First-principles data

| Crystal | Symmetry | Case | Theory | Remark | Result |
|---|---|---|---|---|---|
| alpha-quartz SiO₂(0001) bearing 9.7 geminal silanol groups per square nanometer | - | Hf atom (in Cl3Hf; bonded to 3 Cl, and to 2 O of the surface) of the adsorbed product of the step O-H* + HfCl4 → O-HfCl3* + HCl, 0.70 nm⁻² coverage | r²SCAN on r²SCAN+rVV10 geometries | the product may have lower forms | Bader charge of Hf (ground state) 2.47 e; Bader charge of Hf (with the core hole, counting its charge) 2.53 e; adsorbate's gain of Bader electrons with the core hole (which overstates the charge transfer) 0.30 |
| bare monoclinic HfO2(-111) | - | surface Hf atom (bonded to 5 O, and to 2 F of the adsorbate; 0.4 Å below the adsorbate-free surface's top heavy atom) beside reacted XeF2 (split into Xe (on Hf) and 2 × F (on Hf)), coverage 0.76 per nm² | r²SCAN on r²SCAN+rVV10 geometries | other products may be lower | Bader charge of Hf (ground state) 2.68 e; Bader charge of Hf (with the core hole, counting its charge) 2.84 e |
| NH₂- and NH-covered beta-phase Si₃N₄(0001) (6.0 and 6.0 per nm², respectively) | - | Hf atom (in Cl3Hf; bonded to 3 Cl, and to 4 N of the surface) of the adsorbed product of the step N-H* + HfCl4 → N-HfCl3* + HCl, 0.67 nm⁻² coverage | r²SCAN on r²SCAN+rVV10 geometries | the product may have lower forms | Bader charge of Hf (ground state) 2.46 e |
| ordered Hf₀.₅Zr₀.₅O₂ | No. 7 | S_O, polar orthorhombic phase, alternating Hf/Zr (001) layers, charge state 0, O site coordinated by 2 Hf (2.04–2.14 Å) and 1 Zr (2.17 Å) | r2SCAN meta-GGA | - | Bader charge of Hf (mean over 2 atoms 2.4 Å from the defect's centre) 2.55 e; Bader charge of Zr (one atom 2.5 Å from the defect's centre) 2.58 e; Bader charge of O (one atom 2.6 Å from the defect's centre) -1.34 e; Bader charge of O (one atom 2.7 Å from the defect's centre) -1.32 e; Bader charge of O (mean over 3 atoms 2.8 Å from the defect's centre) -1.32 e; Bader charge of O (mean over 2 atoms 3.0 Å from the defect's centre) -1.33 e |
| C1 Si1 | No. 186 | substitutional Hf on the Si site at the (4,4) quadruple Shockley stacking fault on the (0001) plane, 4H, Zhdanov sequence towards the Si face, q = 0 | r²SCAN (VASP) | - | Bader charge of Hf (on the site nearest the fault plane) 2.0 e; shortest Hf-C distance (on the site nearest the fault plane) 2.089 Å; displacement of Hf off its site (on the site nearest the fault plane) 0.00 Å; Bader charge of Hf (far from the fault) 2.0 e; shortest Hf-C distance (far from the fault) 2.092 Å; displacement of Hf off its site (far from the fault) 0.06 Å |
| (010)-oriented monoclinic HfO₂ between two (001)-oriented TiN electrodes | - | Hf atom (bonded to 6 O at 1.99 to 2.26 Å and 1 N at 2.69 Å; 2.7 Å into the monoclinic HfO2(010) from the electrode's outer plane) in a stack | r2SCAN meta-GGA | one small model of the interface; the stack has a lower, rebuilt form | Bader charge of Hf (ground state) 2.71 e; gain of electrons on the atom with a core hole (in the bands within about 1 eV of the Fermi level) 0.51 |
| bare amorphous InGaZnO4 | - | Hf atom (bonded to 4 Cl, and to 2 O of the surface) of intact adsorbed HfCl4, coverage 0.86 per nm² | r²SCAN on r²SCAN+rVV10 geometries | one small patch, and a learned potential made the glass | Bader charge of Hf (ground state) 2.50 e; Bader charge of Hf (with the core hole, counting its charge) 2.53 e; adsorbate's gain of Bader electrons with the core hole (which overstates the charge transfer) 0.39 |
| hydroxylated α-Al₂O₃(0001) (15.3 bridging OH/nm²) | - | Hf atom (in ClHf; bonded to Cl, and to 3 O of the surface) of the adsorbed product of the step O-H* + (O)2HfCl2* → (O)3HfCl* + HCl (earlier: HfCl4 binds at O-H and loses Cl as HCl, then the grafted group loses Cl as HCl to another O-H), 0.73 nm⁻² coverage | r²SCAN on r²SCAN+rVV10 geometries | the product may have lower forms | Bader charge of Hf (ground state) 2.49 e; Bader charge of Hf (with the core hole, counting its charge) 2.63 e; adsorbate's gain of Bader electrons with the core hole (which overstates the charge transfer) 0.65 |
| (111)-oriented TiN with O on every N site of the next growth layer and H attached to one of every three such O atoms | - | Hf atom (bonded to 4 O, and to O of the surface) of intact adsorbed Hf(OMe)4, 1.08 nm⁻² coverage | r²SCAN on r²SCAN+rVV10 geometries | an idealized termination | Bader charge of Hf (ground state) 2.62 e |
| (0001) face of AlN with three quarters of its outermost aluminum atoms bound to OH and the remainder to H₂O | - | Hf atom (bonded to 4 Cl, and to 3 O of the surface) of intact adsorbed HfCl4, 1.00 nm⁻² coverage | r²SCAN on r²SCAN+rVV10 geometries | the slab has an unscreened polarization field; the surface is metastable, as it has a lower form; at best metastable, as a reacted form is lower; a bond of the surface opens | Bader charge of Hf (ground state) 2.54 e; Bader charge of Hf (with the core hole, counting its charge) 2.57 e; adsorbate's gain of Bader electrons with the core hole (which overstates the charge transfer) 0.32 |
| amorphous HfO2 between TaN(001) electrodes with 4.8 more O per nm² | - | Hf atom (bonded to 8 O at 2.02 to 2.48 Å; 3.5 Å into the amorphous HfO2 from the electrode's outer plane) in a stack | r2SCAN meta-GGA | one small model of the interface; the stack has a lower, rebuilt form | Bader charge of Hf (ground state) 2.75 e |
| bare (100)-oriented silicon surface with asymmetric dimers in a primitive (2×2) pattern | - | Hf atom (in Cl2Hf; bonded to 2 Cl, and to 3 Si of the surface) of reacted HfCl4 (split into Cl2Hf (on Si) and 2 × Cl (on Si)), 0.85 nm⁻² coverage | r²SCAN on r²SCAN+rVV10 geometries | other products may be lower; less sure, as electrons probably drifted into a level that the hole pulls down | Bader charge of Hf (with the core hole, counting its charge) 1.54 e; adsorbate's gain of Bader electrons with the core hole (which overstates the charge transfer) 0.96 |
| monoclinic HfO2(010) between W(110) electrodes | - | Hf atom (bonded to 5 O at 2.03 to 2.33 Å and 2 W at 3.04 to 3.18 Å; 2.6 Å into the monoclinic HfO2(010) from the electrode's outer plane) in a stack | r2SCAN meta-GGA | one small model of the interface | Bader charge of Hf (ground state) 2.33 e; gain of electrons on the atom with a core hole (in the bands within about 1 eV of the Fermi level) 0.69 |
| Hf adatom on free-standing 1H-WS₂ monolayer with a WS_6 vacancy, one W removed with all six nearest S | - | adsorbed state, relaxed | r²SCAN+rVV10 | - | Bader charge of Hf 1.37 e; Hirshfeld moment of Hf 0.05 μB; net spin moment 2 μB; shortest Hf-W distance 3.07 Å |